| compound | space group | case | method | remark | result |
|---|---|---|---|---|---|
| RbCl3 | P-1 | Se substituting for Cl (Se_Cl) (site 2 of 3), 1 in 18 | WC | - | total spin magnetic moment of the cell 1 μB; max. atomic spin moment ms 0.700 μB |
| MgMoN2 | P63/mmc | Y substituting for Mg, 1 in 8 | DFT (r2SCAN) | doubtful: the moment doesn't fit the electron count, so bands are partly filled on this k-mesh | total spin magnetic moment of the cell 0.860 μB; max. atomic spin moment ms 0.084 μB |
| SnGeO4 | Cmmm | As substituting for O (As_O) (next to 2 Ge and 1 Sn), 1 in 16 | r2SCAN+D3(BJ) | - | total spin magnetic moment of the cell 1 μB; max. atomic spin moment ms 0.442 μB |
| Sr2SnI6 | R-3m | Bi substituting for Sn (Bi_Sn), 1 in 4 | rVV10 | doubtful: the moment doesn't fit the electron count, so bands are partly filled on this k-mesh | total spin magnetic moment of the cell 0.556 μB; max. atomic spin moment ms 0.199 μB |
| RbCrSe2 | P-3m1 | I substituting for Se (I_Se), 1 in 18 | mTASK | - | total spin magnetic moment of the cell 28 μB; max. atomic spin moment ms 3.777 μB |
| Al8N7P | Cm | Si substituting for N (Si_N) (site 1 of 7), 1 in 14 | mBJ | - | total spin magnetic moment of the cell 1 μB; max. atomic spin moment ms 0.193 μB |
| IrCo2Ga | F-43m | Mn substituting for Co (Mn_Co) (next to 4 Co and 4 Ir), 1 in 16 | DFT (r2SCAN) | doubtful | total spin magnetic moment of the cell 31.05 μB |
| eulytite (bismuth orthosilicate) | - | Nb substituting for Bi (Nb_Bi), 1 in 8 | DFT (PBEsol) | - | total spin magnetic moment of the cell 2 μB; max. atomic spin moment ms 0.972 μB |
| Ba2Ga4PSe7 | C222 | close pair | DFT (r2SCAN) | - | total spin magnetic moment of the cell 2 μB; max. atomic spin moment ms 0.445 μB; pairwise interaction energy ΔE_int (positive = repulsive) 0.009 eV |
| Ga3Al2BAs6 | P3m1 | neutral As vacancy (site 2 of 6), 48-atom cell | DFT (r2SCAN) | doubtful: the moment doesn't fit the electron count, so bands are partly filled on this k-mesh | total spin magnetic moment of the cell 0.778 μB; max. atomic spin moment ms 0.058 μB |
| tetragonal scheelite BiVO4 | I41/a | Ni substituting for Bi, 1 in 4 | r2SCAN+rVV10 | doubtful: the moment doesn't fit the electron count, so bands are partly filled on this k-mesh | total spin magnetic moment of the cell 2.582 μB; max. atomic spin moment ms 1.690 μB |
| stannite copper zinc silicon selenide | - | In substituting for Zn (In_Zn), 1 in 4 | DFT (r2SCAN) | doubtful | total spin magnetic moment of the cell 0.183 μB; max. atomic spin moment ms 0.047 μB |
| fergusonite lutetium tantalate | C2/c | P substituting for O (P_O) (3-fold site), 1 in 16 | DFT-LDA | - | total spin magnetic moment of the cell 1 μB; max. atomic spin moment ms 0.276 μB |
| Mg2VI6 | P-1 | Br substituting for I (Br_I) (next to 3 Mg), 1 in 24 | r2SCAN+D3(BJ) | - | total spin magnetic moment of the cell 12 μB; max. atomic spin moment ms 2.792 μB |
| ilmenite-type zinc metatitanate | R-3 | Ni substituting for Zn (Ni_Zn), 25% Ni | DFT (PBEsol) | - | total spin magnetic moment of the cell 2 μB; max. atomic spin moment ms 1.514 μB |
| BaMnS2O8 | P321 | neutral O vacancy defect (v_O) (3-fold site), 36-atom cell | BEEF-vdW | - | total spin magnetic moment of the cell 15 μB; max. atomic spin moment ms 4.561 μB |
| SrHfO3 | Pnma | Ca substituting for Hf, 1 in 8 | DFT (r2SCAN) | - | total spin magnetic moment of the cell 2 μB; max. atomic spin moment ms 0.215 μB |
| columbite-type stannic oxide | - | Mn substituting for Sn (Mn_Sn), 12.5% Mn | DFT (PBEsol) | - | total spin magnetic moment of the cell 3 μB; max. atomic spin moment ms 2.515 μB |
| double perovskite barium lutetium tantalate | - | Mo substituting for Ta (Mo_Ta), 1 in 4 | hybrid DFT (HSE06) | - | total spin magnetic moment of the cell 1 μB; max. atomic spin moment ms 0.810 μB |
| Sc2MnS4 | Fd-3m | neutral interstitial Li (Li_i), 28-atom cell | MS0 | not the ground state; doubtful: the moment doesn't fit the electron count, so bands are partly filled on this k-mesh | total spin magnetic moment of the cell 19.11 μB; max. atomic spin moment ms 4.389 μB |
| HfV2O7 | Pa-3 | In substituting for Hf, 1 in 4 | DFT (PBEsol) | - | total spin magnetic moment of the cell 1 μB; max. atomic spin moment ms 0.058 μB |
| CdZnTe2 | P-4m2 | neutral Cd-on-Te antisite (Cd_Te) (next to 4 Cd), 32-atom cell | r2SCAN+D3(BJ) | doubtful | total spin magnetic moment of the cell 2 μB; max. atomic spin moment ms 0.217 μB |
| WMoSe4 | P-6m2 | Fe substituting for W (Fe_W), 1 in 4 | hybrid DFT (HSE06) | - | total spin magnetic moment of the cell 2 μB; max. atomic spin moment ms 3.171 μB |
| haradaite (SrVSi2O7) | - | N substituting for O (N_O) (site 4 of 4), 1 in 28 | DFT (PBEsol) | - | total spin magnetic moment of the cell 3 μB; max. atomic spin moment ms 0.736 μB |